Calculated properties

When the (110) surface of Ba2SrIrO6 [C2/m] is calculated with r2SCAN, the surface energy per unit area is 1.02 J/m^2.
We ran r2SCAN on the (103) surface of Mn5BeB2 [I4/mcm] and found that its surface energy per unit area is 2.43 J/m^2.
When Ti4Ta [P-1] is calculated with r2SCAN, the maximum local moment m_max is 0.89 μ_B, the spontaneous magnetization is 0.00 T, the absolute value of the spin polarization at EF is 0.00 % and the magnetic energy difference ΔE = E_other − EFM (lowest-energy other order) is -17 meV per magnetic atom.
When the (102) surface of CoNiAs [Amm2] is calculated with r2SCAN, the surface energy per unit area is 1.03 J/m^2.
We ran r²SCAN+rVV10 on Ni3AgAs3 [Pm] and found that its ρ_calc is 8.27 g/cm³, its formation energy ΔEcp relative to the most competing phases is 44 meV/atom, its cohesive energy per atom is 4.10 eV atom⁻¹ and its DOS(EF) is 0.43 per eV per atom.
We ran r²SCAN+U on CuFeHf2O6 [Pc] and found that its atomic volume is 11.9 Å³ per atom.
When Ti2Ge2O5 [P2221] is calculated with r²SCAN+U, the formation energy is -2.45 eV atom⁻¹.
When the (01-15) surface of HfTa2C2 [R-3m] is calculated with r2SCAN, the surface energy per unit area is 2.30 J/m^2.
When LiZn3Sc2S6 [P3m1] is calculated with r²SCAN+rVV10, the ρ_calc is 3.62 g/cm³, the formation energy ΔEcp relative to the most competing phases is 42 meV/atom, the cohesive energy per atom is 4.30 eV atom⁻¹ and the DOS(EF) is 0.14 per eV per atom.
When Ba2Mg3O5 [P4/nmm] is calculated with r2SCAN, the ρ_calc is 5.07 g/cm³, the formation energy ΔEcp relative to the most competing phases is 55 meV/atom and the cohesive energy per atom is 5.17 eV atom⁻¹.
When the (0001) surface of Ti2N2S [P63/mmc] is calculated with r2SCAN, the ionization potential (IP) is 6.75 eV.
When the (211) surface of Nb6NiCu [Pm-3] is calculated with r2SCAN, the surface energy per unit area is 2.31 J/m^2.